crystal; space group; system; theory; result
tetragonal Ga4NP2As; I-42m; under +5.4% shear between [110] and [001]; r²SCAN+rVV10; "ΔE vs. the undeformed cell 13.65 meV atom⁻¹; tangential stress 4.503 GPa"
rhombohedral BaVF6; R-3m; -; HSE06; calculated band gap 3.24 eV
monoclinic Sr4ZnCdBi4; Cm; -; evGW0@r²SCAN; calculated band gap 0.37 eV
rhombohedral ordered Zn0.25Hg0.75Te; R3m; -; r2SCAN; formation energy -0.27 eV/atom
orthorhombic BaBiO2Cl; Cmcm; -; r2SCAN; formation energy -2.24 eV/atom
trigonal RbZnSbI6; P312; -; PBEsol; "GH 4.09 GPa; Hill Young's modulus EH 10.90 GPa; elastic stiffness coefficient c11 22.82 GPa; elastic stiffness coefficient c12 11.44 GPa; elastic stiffness coefficient c13 8.41 GPa"
rhombohedral CaAuZn2; R3m; -; r2SCAN; "ρ_calc 7.171 g cm⁻³; nearest-neighbor distance averaged over all atoms 2.693 Å; unit-cell parameter a 4.424 Å; lattice parameter c 15.07 Å; average distance from the Au site to its 10 nearest neighbors 2.868 Å"
monoclinic BiGaO3; Cm; -; MS2; calculated smallest valence-to-conduction band gap at the same k-point 3.152 eV